Task: estimate the PBEsol result for a 2D sheet of GeP (C2/m) (1 layer thick).
Answer: ionization energy 5.6 eV

Task: estimate the r2SCAN result for a (010) slab of PbSnS2 (Amm2) (thickness t = 10.3 Å).
Answer: ionization energy 5.0 eV

Measurements on BaSe (cubic, Fm-3m) find an ionisation energy of 4.7 eV (298 K, photoelectric threshold).
Q: What does HSE06+D3(BJ) give for a (001) slab of B1 BaSe (thickness t = 6.6 Å)?
A: The ionization energy is 4.7 eV.

Q: What does PBE give for the (010) surface of AgAlSSe (Cc) (4.2 Å film)?
A: The ionization energy is 6.2 eV.